compound  space group  method  result
FeNiRhIr  Pmm2  HSE06 hybrid DFT  calculated band gap 0.00 eV
trigonal CaHgUBr₆  P-31c  r²SCAN+rVV10  magnetic moment per atom 0.22 Bohr magnetons per atom
tetragonal Fe₂RhPd  P4/mmm  r2SCAN meta-GGA  first-neighbor distance r(Fe–Rh) 2.59 Å; first-neighbor distance r(Fe–Pd) 2.68 Å
orthorhombic Ca₂NiRhGe₄  Amm2  r2SCAN meta-GGA  color coordinate L* 71; a* 2; yellowness (b*) 0.00; C* (CIELAB color) 2
monoclinic Fe₁₃Si₂  C2/m  r2SCAN meta-GGA  cell volume per atom 11.5 Å³ per atom
rhombohedral Pt₂Te₃  R-3c  r²SCAN+rVV10  volume-normalised absorption cross-section of a small spherical particle in water over 400–700 nm 16 μm²/μm³; volume-normalised absorption cross-section of a small spherical particle in water over 700–1350 nm 6.2 μm²/μm³
monoclinic Zn₂AuTe₃  Cc  r²SCAN+rVV10  first-neighbor distance r(Zn–Te) 2.62 Å; first-neighbor distance r(Au–Te) 2.66 Å
laurionite (lead hydroxide chloride)  -  r²SCAN+SOC  valence-band spin splitting 0.00 meV; valence-band spin-splitting strength α_v 0.00 eV Å; CB spin splitting 0.00 meV; spin-splitting coefficient α for conduction electrons 0.00 eV Å
orthorhombic Zr₂AlSi  Amm2  r2SCAN meta-GGA  volume-normalised absorption cross-section of a small spherical particle in water over 400–700 nm 14 μm²/μm³; volume-normalised absorption cross-section of a small spherical particle in water over 700–1350 nm 5.9 μm²/μm³
orthorhombic YRh₄Ga₂  Pnma  r2SCAN meta-GGA  electron occupation of the 4d subshell per yttrium atom 1.9; normalized first moment of the occupied Y 4d projected density of states about E_F -2.74 eV; electron occupation of the 4d subshell per rhodium atom 8.4; normalized first moment of the occupied Rh 4d projected density of states about E_F -2.28 eV; electron occupation of the 4s subshell per gallium atom 1.1; normalized first moment of the occupied Ga 4s projected density of states about E_F -7.17 eV
tetragonal Sr₂NiPt₄Si₃  P-4m2  r2SCAN meta-GGA  stiffness matrix element C11 179 GPa; stiffness matrix element C12 88.0 GPa; stiffness matrix element C13 114 GPa; stiffness matrix element C33 185 GPa; stiffness matrix element C44 53.7 GPa; stiffness matrix element C66 15.5 GPa
Li2Pb2US6  C2/m  r²SCAN+rVV10  mean Bader atomic volume of lithium 4.0 Å3; mean Bader atomic volume of lead 24.4 Å3; mean Bader atomic volume of uranium 17.3 Å3; mean Bader atomic volume of sulfur 31.8 Å3